{"formula": "Re", "sg": "P6₃/mmc", "case": "Sn replacing Re at the I_2 fault, (0001) plane,", "xc": "r²SCAN", "remark": "not checked against measurements; the reference site may not be converged", "E_seg at the site nearest the fault plane, negative for binding [eV]": -0.034, "ΔE_seg (most favorable site near the fault, negative = segregation favored) [eV]": -0.079}
{"formula": "GaN", "sg": "P6₃mc", "case": "Fe solute atom at an Ga lattice site near the I1 SF on (0001), in the q = 0 charge state", "xc": "HSE06 on r²SCAN geometries", "remark": "not checked against measurements", "E_seg at the site nearest the fault plane, negative for binding [eV]": 0.002, "ΔE_seg (most favorable site near the fault, negative = segregation favored) [eV]": 0.001}
{"formula": "Ru", "sg": "P6₃/mmc", "case": "P_Ru at the (101̄2) CTB", "xc": "RPBE on r²SCAN geometries", "remark": "not checked against measurements; the reference site may not be converged", "ΔE_seg (smaller-volume site in the fault plane, negative = segregation favored) [eV]": -1.446}
{"formula": "GaAs", "sg": "F4̄3m", "case": "sulfur replacing arsenic at the intrinsic stacking fault on the (111) plane, in the q = +1 charge state", "xc": "HSE06 on r²SCAN geometries (VASP)", "remark": "not checked against measurements; uncertain by about 0.005 eV from the potential step across the fault", "dopant segregation energy at the site closest to the fault plane, taken from the side of the polar fault with the lower dopant energy, negative values meaning segregation is favored [eV]": -0.016}
{"formula": "MoSi₂", "sg": "I4/mmm", "case": "Mg replacing Mo at a stacking fault with (110) fault plane, rigid-body shift (1/4)[11̄1]", "xc": "RPBE on r²SCAN geometries", "remark": "not checked against measurements", "E_seg at the site nearest the fault plane, negative for binding [eV]": 0.227, "ΔE_seg (most favorable site near the fault, negative = segregation favored) [eV]": -0.146}
{"formula": "Al₃Sc", "sg": "Pm3̄m", "case": "Ru_Sc at the (111) SISF, rigid-body shift (1/3)[1̄1̄2]", "xc": "r²SCAN", "remark": "not checked against measurements; the reference site may not be converged; a lower structure may be missing", "E_seg at the site nearest the fault plane, negative for binding [eV]": -0.530, "change in fault energy per 1% of sites, estimated for a dilute random solid solution [mJ/m²]": -9.9}
{"formula": "InP", "sg": "F4̄3m", "case": "magnesium on an indium site at an antiphase domain boundary lying on (110), translated along the interface relative to the ideal geometry, total charge -1", "xc": "HSE06 on r²SCAN geometries", "remark": "not checked against measurements; the reference site may not be converged", "E_seg at the site nearest the fault plane, negative for binding [eV]": 0.481, "ΔE_seg (most favorable site near the fault, negative = segregation favored) [eV]": -0.067}
{"formula": "Si", "sg": "Fd-3m", "case": "Hf on Si's site at the intrinsic stacking fault on (111), charge 0", "xc": "r²SCAN (VASP)", "remark": "not checked against measurements; a lower structure may be missing", "E_seg at the site nearest the fault plane, negative for binding [eV]": -0.401, "ΔE_seg (most favorable site near the fault, negative = segregation favored) [eV]": -0.423, "change in fault energy per 1% of sites, estimated for a dilute random solid solution [mJ/m²]": -18.7}